DFT results

r2SCAN meta-GGA run on NaK5Se3 (space group P-62m) finished: CBM effective mass = 0.30 m0
mBJ run on LiCdAsO4 (space group I-4) finished: CBM effective mass = 0.63 m0
GLLB-SC run on HfSnTe2Se2 (space group C2), +1.5% uniaxial strain along [100], other dimensions held finished: CBM effective mass = 0.52 m0
DFT (PBE) run on barium indium niobate (Ba2InNbO6) (space group P4/mmm) (remark: doubtful: the gap is so narrow that the bands may be inverted) finished: CBM effective mass = 0.47 m0
DFT (PBEsol) run on Nb2Al2Mg3BaO12 (space group I4mm) finished: CBM effective mass = 0.53 m0
GLLB-SC run on cubic perovskite barium titanate finished: CBM effective mass = 0.77 m0; vs measured: BaTiO3 (P4mm): electron mass 6.5 m_e
DFT (PBEsol) run on SnSi2Ge3 (space group Imm2), -2% uniaxial strain along [010] (remark: doubtful: the gap is so narrow that the bands may be inverted) finished: CBM effective mass = 0.30 m0
DFT (PBE) run on CoCrO3 (space group R32) (remark: doubtful) finished: CBM effective mass = 2.95 m0
optB88-vdW run on MoW3S6Se2 (space group P3m1) finished: CBM effective mass = 0.69 m0
DFT (PBEsol) run on PbTiSr2O6 (space group P4/mmm) finished: CBM effective mass = 0.21 m0
AM05 run on NbLaBa2O6 (space group C2/m), +1.5% equibiaxial strain in (010) finished: CBM effective mass = 0.76 m0
DFT-LDA run on HgCdMgTe3 (space group P3m1) finished: CBM effective mass = 0.05 m0
DFT (PBEsol) run on SnSi4C5 (space group P3m1) finished: CBM effective mass = 0.33 m0
TASK run on MoSSe (space group P63mc), +1.6% uniaxial strain along [1-100], other dimensions held (remark: doubtful) finished: CBM effective mass = 0.60 m0
DFT (PBE) run on TiZrSr2O6 (space group Amm2) finished: CBM effective mass = 0.69 m0
DFT (PBE) run on LuY3La2O9 (space group Cm), -2% equibiaxial strain in (100) finished: CBM effective mass = 1.15 m0
PBE+D3(BJ) run on W2SSe3 (space group Pmn21), -0.75% biaxial strain in the (001) plane (remark: doubtful) finished: CBM effective mass = 0.44 m0
rVV10 run on AlBN2 (space group Pmm2), at a pressure of 1.5 GPa finished: CBM effective mass = 0.47 m0
vdW-DF run on Ti3ZrO8 (space group Cmmm), (010) biaxial strain, ε∥ = -2.4%, ε⊥ = 0 (remark: doubtful) finished: CBM effective mass = 0.98 m0
DFT (PBE) run on AlYLa2O6 (space group P3m1) finished: CBM effective mass = 0.61 m0
DFT (PBEsol) run on NaHNb2O6 (space group R3) finished: CBM effective mass = 1.04 m0
RPBE run on TiHfSr2O6 (space group P4/mmm), at a pressure of 2.5 GPa (remark: doubtful) finished: CBM effective mass = 0.66 m0
DFT-LDA run on tungstenite (tungsten disulfide) (space group P63/mmc) finished: CBM effective mass = 0.56 m0
DFT (PBEsol) run on PbCs2O3 (space group Cmc21), at a pressure of 2 GPa finished: CBM effective mass = 0.45 m0